Calculations on Ba2CoRuO6 in Cm with r2SCAN+U yield a hole mass (along a) of 4.4 m_e and a hole mass (along b) of 8.0 m_e.
Calculations on KAs4O6At in P6/mmm with r2SCAN+rVV10 shifted to the HSE06 gap yield a refractive index at long wavelengths of 2.13, an electronic permittivity of 4.55, a refractive index at 589 nm of 2.23, a birefringence at long wavelengths of 0.167, a birefringence at 589 nm of 0.204 and a Abbe number of 15.
With r2SCAN shifted to the HSE06 gap, we obtain for NaLiPuO3 in P21/m a refractive index at 589 nm (at 29° from a) of 1.83, a refractive index at 589 nm (at 35° from c) of 2.10 and a refractive index at 589 nm (along b) of 2.25.
With r2SCAN+rVV10, we obtain for Ca5Sb3 in P6_3/mcm a wavelength (dip in reflectance) of 450 nm and a reflectance (dip in reflectance) of 39 %.
Calculations on Mg2Au3 in Fdd2 with r2SCAN meta-GGA yield a nearest neighbours (Mg–Au) of 2.73 Å.
With r2SCAN+U, we obtain for Mg2Ta2VO8 in C2/c a hole mass (along b) of 5.5 m_e and a hole mass (along c) of 29 m_e.
With r2SCAN+U, we obtain for fredrikssonite (Mg2MnO2(BO3)) a quadrupole coupling size (B) of 2.73 MHz and a highest NQR line (B) of 1.37 MHz.
With r2SCAN meta-GGA, we obtain for Y6AgAl3 in P2_1/m a mean Bader basin volume (Y) of 19.6 Å³, a mean Bader basin volume (Ag) of 34.8 Å³ and a mean Bader basin volume (Al) of 34.0 Å³.